formula	space group	theory	bulk modulus [GPa]
TaCrSiC3	P3m1	HSE	190